## BiSrSb (space group P2₁/m, no. 11)
r²SCAN+rVV10 results
electric field gradient Vzz at Sr: 1.99 ×10²¹ V/m²
quadrupole asymmetry parameter for strontium: 0.06
magnitude of the Sr quadrupole coupling constant: 14.7 MHz
highest nuclear quadrupole resonance frequency of strontium: 2.45 MHz
electric field gradient Vzz at Bi: -81.8 ×10²¹ V/m²
quadrupole asymmetry parameter for bismuth: 0.13

## Mo₄W₂Ta₂Ti (space group C2/m, no. 12)
r²SCAN results
electric field gradient Vzz at Ti: 0.28 ×10²¹ V/m²
quadrupole asymmetry parameter for titanium: 0.39
magnitude of the Ti quadrupole coupling constant: 1.68 MHz
highest nuclear quadrupole resonance frequency of titanium: 0.354 MHz
electric field gradient Vzz at Ta: -3.52 ×10²¹ V/m²
quadrupole asymmetry parameter for tantalum: 0.53

## Al₂Fe₃La (space group P6/mmm, no. 191)
r²SCAN results
electric field gradient Vzz at La: -3.26 ×10²¹ V/m²
quadrupole asymmetry parameter for lanthanum: 0.00
magnitude of the La quadrupole coupling constant: 16.2 MHz
highest nuclear quadrupole resonance frequency of lanthanum: 3.48 MHz
electric field gradient Vzz at Fe: -5.91 ×10²¹ V/m²
quadrupole asymmetry parameter for iron: 0.54

## NpPb₂NaO₆ (space group P2₁/c, no. 14)
r²SCAN results
electric field gradient Vzz at Np: -50.9 ×10²¹ V/m²
quadrupole asymmetry parameter for neptunium: 0.95

## Bi2In3O8 (space group C2/m)
r²SCAN results
electric field gradient Vzz at Bi: -8.49 ×10²¹ V/m²
quadrupole asymmetry parameter for bismuth: 0.39
magnitude of the Bi quadrupole coupling constant: 86.6 MHz
highest nuclear quadrupole resonance frequency of bismuth: 14.2 MHz

## VS₂H (space group P2₁/m, no. 11)
r²SCAN+rVV10 results
electric field gradient Vzz at V: 3.02 ×10²¹ V/m²
quadrupole asymmetry parameter for vanadium: 0.25
magnitude of the V quadrupole coupling constant: 3.80 MHz
highest nuclear quadrupole resonance frequency of vanadium: 0.808 MHz
electric field gradient Vzz at H: 1.78 ×10²¹ V/m²
quadrupole asymmetry parameter for hydrogen: 0.01

## BaV2O4(SeO3)2·H2O (space group P21/c)
r²SCAN results
electric field gradient Vzz at Ba: 8.09 ×10²¹ V/m²
quadrupole asymmetry parameter for barium: 0.50
magnitude of the Ba quadrupole coupling constant: 46.2 MHz
highest nuclear quadrupole resonance frequency of barium: 24.0 MHz

## LaSc (space group P4/mmm)
r²SCAN results
electric field gradient Vzz at La: -3.45 ×10²¹ V/m²
quadrupole asymmetry parameter for lanthanum: 0.00
magnitude of the La quadrupole coupling constant: 17.2 MHz
highest nuclear quadrupole resonance frequency of lanthanum: 3.68 MHz
electric field gradient Vzz at Sc: 1.48 ×10²¹ V/m²
quadrupole asymmetry parameter for scandium: 0.00

## Pd₃SbO₈ (space group R3̄m, no. 166)
r²SCAN results
electric field gradient Vzz at Sb: -10.8 ×10²¹ V/m²
quadrupole asymmetry parameter for antimony: 0.00
magnitude of the Sb quadrupole coupling constant: 142 MHz
highest nuclear quadrupole resonance frequency of antimony: 42.6 MHz

## La₂Li₂Ge₃ (space group Cmcm, no. 63)
r²SCAN results
electric field gradient Vzz at Li: -0.06 ×10²¹ V/m²
quadrupole asymmetry parameter for lithium: 0.73
magnitude of the Li quadrupole coupling constant: 0.061 MHz
highest nuclear quadrupole resonance frequency of lithium: 0.033 MHz

## AgBi2TaO6 (space group P21/c)
r²SCAN results
electric field gradient Vzz at Ta: -7.83 ×10²¹ V/m²
quadrupole asymmetry parameter for tantalum: 0.24
magnitude of the Ta quadrupole coupling constant: 600 MHz
highest nuclear quadrupole resonance frequency of tantalum: 128 MHz

## AlCuRb₂P₂ (space group Ibam, no. 72)
r²SCAN+rVV10 results
electric field gradient Vzz at Rb: -1.29 ×10²¹ V/m²
quadrupole asymmetry parameter for rubidium: 0.41
magnitude of the Rb quadrupole coupling constant: 4.17 MHz
highest nuclear quadrupole resonance frequency of rubidium: 2.15 MHz
electric field gradient Vzz at Cu: 1.66 ×10²¹ V/m²
quadrupole asymmetry parameter for copper: 0.19

## Al₃MnTi₃Ge₂ (space group P6̄2m, no. 189)
r²SCAN results
electric field gradient Vzz at Ge: -2.64 ×10²¹ V/m²
quadrupole asymmetry parameter for germanium: 0.00
magnitude of the Ge quadrupole coupling constant: 12.5 MHz
highest nuclear quadrupole resonance frequency of germanium: 2.08 MHz

## TlScW2O8 (space group C2/c)
r²SCAN results
electric field gradient Vzz at W: 22.0 ×10²¹ V/m²
quadrupole asymmetry parameter for tungsten: 0.75

## UK₂O₂F₄ (space group C2/m, no. 12)
r²SCAN results
electric field gradient Vzz at K: -1.94 ×10²¹ V/m²
quadrupole asymmetry parameter for potassium: 0.48
magnitude of the K quadrupole coupling constant: 2.83 MHz
highest nuclear quadrupole resonance frequency of potassium: 1.47 MHz
electric field gradient Vzz at U: 86.2 ×10²¹ V/m²
quadrupole asymmetry parameter for uranium: 0.77

## Ca4Al (space group Ibam)
r²SCAN results
electric field gradient Vzz at Al: 1.88 ×10²¹ V/m²
quadrupole asymmetry parameter for aluminum: 0.79
magnitude of the Al quadrupole coupling constant: 6.67 MHz
highest nuclear quadrupole resonance frequency of aluminum: 1.83 MHz